Calculations on the reaction SiCl4* → SiCl3* + Cl* on Si-terminated NbSi2(10-12) precovered with 3.9 CH3O per nm² (1.53 nm² cell) with RPBE//rev-vdW-DF2 yield a transition-state energy relative to the gas-phase reactant of 1.40 eV and a transition-state energy relative to that on the clean surface, both referenced to the gas phase of 0.41 eV.
With optB88-vdW//rev-vdW-DF2, we obtain for the reaction HCOOH* → CHOH* + O* on Ru(0001) precovered with 0.6 cymene per nm² (1.59 nm² cell, cymene: p-cymene) (remark: the same calculation in rev-vdW-DF2 missed its lab check on clean surfaces' barriers; any barrier to entering the layer is left out) a transition-state energy relative to the gas-phase reactant of -0.28 eV.
With rev-vdW-DF2, we obtain for the reaction Ir(MeCp)(cod)* → Ir(cyclo[C(CH2)CHCHCHCH])(cod)* + H* on Ir(111) precovered with 7.4 O per nm² (1.61 nm² cell, cod: 1,5-cyclooctadiene) (remark: this method missed its lab check on clean surfaces' barriers; any barrier to entering the layer is left out) a transition-state energy relative to the gas-phase reactant of -0.24 eV.
Calculations on Co/Si-terminated CoSi2(110): SiI3OC(CH3)(CHC(CH3)(O))* -> acac* + SiI3* (acac: acetylacetonate) with optB88-vdW//rev-vdW-DF2 (remark: the same calculation in rev-vdW-DF2 missed its lab check; a lower path, on which other bonds change too, may exist) yield a transition-state energy relative to the gas-phase reactant of -1.68 eV.
Calculations on the dissociation of adsorbed (CH3)3CNH2 into adsorbed (CH3)3CNH and H on Br-precovered Mo(110) (5.3 Br atoms per nm²) (lateral cell area: 1.12 nm²) with RPBE//rev-vdW-DF2 (remark: the layer rearranges into a higher form than its reference, and a lower one may exist; any barrier to entering the layer is left out) yield a transition-state energy relative to the gas-phase reactant of 1.58 eV.
Calculations on the reaction Ni(acac)2* → Ni(CH3C(O)CC(CH3)O)(acac)* + H* on Al/Ni-terminated NiAl(110) precovered with 1.8 CH3CH(CH2)CH3 per nm² (1.64 nm² cell, acac: acetylacetonate) with rev-vdW-DF2 (remark: this method missed its lab check on clean surfaces' barriers; any barrier to entering the layer is left out) yield a transition-state energy relative to the gas-phase reactant of -0.08 eV.
Calculations on the reaction Rh(C2H4)2(Cp)* → Rh(C2H4)2* + (Cp)* on Rh(211) precovered with 7.9 NH per nm² (lateral cell area: 1.78 nm²) with rev-vdW-DF2 (remark: this method missed its lab check on clean surfaces' barriers; any barrier to entering the layer is left out) yield a transition-state energy relative to the gas-phase reactant of 0.09 eV.
With RPBE//rev-vdW-DF2, we obtain for the SiH2CH3–H bond-breaking step SiH3CH3* → SiH2CH3* + H* on Si-terminated t-MoSi2(112) with 1.8 C6H6 nm⁻² preadsorbed (lateral cell area: 1.65 nm²) (remark: any barrier to entering the layer is left out) a transition-state energy relative to the gas-phase reactant of 0.88 eV.